With r²SCAN, we obtain for Al2O3 (R-3) (uniaxial [0001] strain of +2%, laterally clamped) a m_e* of 0.39 m0. Calculations on CGe2N4O2Si (P1) with GGA-PBEsol yield a m_e* of 0.59 m0. With GGA-PBE, we obtain for In4AlP5 (Imm2) (-2.4% biaxial strain in the (100) plane) a m_e* of 0.09 m0. With GGA-PBEsol, we obtain for Ba2O9SrTi3 (P4/mmm) (uniaxial [100] strain of -4.5%, laterally clamped) a m_e* of 0.55 m0. With rVV10, we obtain for AlB3N4 (Amm2) (at p = 2 GPa) a m_e* of 0.79 m0. Calculations on rutile O2Ti (sheared by +0.75% between the [100] and [001] axes) with mBJ (remark: doubtful) yield a m_e* of 0.85 m0. When unstrained O2Ti (anatase, I41/amd) is measured, the electron mass is 1 m_e (single crystal). Calculations on Ge2SiN4 (Pm) (+3.6% shear strain between [001] and [010]) with r²SCAN yield a m_e* of 0.33 m0. With PBE+D3(BJ), we obtain for W4S5Se3 (Cm) (+0.5% uniaxial strain along [001]) (remark: doubtful) a m_e* of 0.51 m0. Calculations on BaGaLiP2 (I-4m2) with GGA-PBEsol yield a m_e* of 0.28 m0. Calculations on BrHg (I4/mmm) (uniaxially strained by -0.8% along [100]) with rev-vdW-DF2 yield a m_e* of 0.32 m0. With r²SCAN, we obtain for SrPbTi2O6 (P4/mmm) (-1% biaxial strain in the (001) plane) (remark: doubtful) a m_e* of 0.66 m0. With DFT-LDA, we obtain for ordered AlSe0.5S0.5 (P-6m2) a m_e* of 0.67 m0. Calculations on MgCdW2O8 (P2) (+2.4% uniaxial strain along [001]) with r²SCAN (remark: doubtful) yield a m_e* of 2.88 m0. With LDA+SOC, we obtain for ordered Hf0.5Zr0.5SSe (P3m1) (ε_biax = +1.2% in the (0001) plane) (remark: doubtful: the gap is so narrow that the bands may be inverted) a m_e* of 0.50 m0. Calculations on ordered Sb2Se1.5S1.5 (Pmn21) (ε_biax = -2.4% in the (010) plane) with PBE+D3(BJ) (remark: doubtful: the k-points may have missed a band edge, or a crossing of bands) yield a m_e* of 0.38 m0. Calculations on ZrSiC2 (P63mc) (-2.25% uniaxial strain along [0001]) with GGA-PBEsol yield a m_e* of 0.50 m0. Calculations on ordered Mg0.25Cd0.25Zn0.5S (P3m1) (uniaxially strained by -0.75% along [11-20]) with PBE+D3(BJ) yield a m_e* of 0.18 m0. With GGA-PBE, we obtain for O4SiZr (Cmmm) (at p = 6 GPa) a m_e* of 0.58 m0. With GGA-PBEsol, we obtain for CrNaO2 (C2/m) a m_e* of 1.58 m0. With GFN1-xTB (tight binding), we obtain for ordered Sn0.1Si0.4Ge0.5 (Cm) (remark: doubtful) a m_e* of 0.34 m0. With DFT-LDA, we obtain for O4SnZr (C2) (+1.5% biaxial strain in (001), no Poisson relaxation) (remark: doubtful: a control may not isolate what it is meant to, or may not be quite as described) a m_e* of 0.73 m0. Calculations on calcite CCaO3 (sheared by +1.5% between the [1-100] and [0001] axes) with GGA-PBE (remark: doubtful) yield a m_e* of 1.81 m0. With PBE+D3, we obtain for ordered Ge0.5Si0.5O2 (P21) (ε_biax = -3.6% in the (100) plane) a m_e* of 0.57 m0. With DFT-LDA, we obtain for Zr2GeSiO8 (I-4) a m_e* of 1.63 m0. Calculations on a sheet of WMoO6 with GGA-PBE yield a m_e* of 0.54 m0. Calculations on ordered In0.75Ga0.25P (P-43m) (ε_biax = -2% in the (001) plane) with PW91 yield a m_e* of 0.07 m0. With GGA-PBEsol, we obtain for BiLiTe2 (R3m) a m_e* of 0.32 m0. Calculations on Cl4MgSr (Cmc21) with GGA-PBE yield a m_e* of 0.39 m0. With GGA-PBE, we obtain for Br6CdCs2Pb (Fm-3m) (ε_biax = +2% in the (001) plane) a m_e* of 0.27 m0. Calculations on cubic BaZrO3 (Pm-3m) (+1.2% uniaxial strain along [111]) with GLLB-SC yield a m_e* of 0.58 m0. With GGA-PBE, we obtain for ordered GeS0.5Te0.5 (Cm) a m_e* of 0.20 m0. Calculations on a sheet of ZrSn3S8 (+1.2% biaxial strain in its plane) with GGA-PBEsol yield a m_e* of 0.37 m0.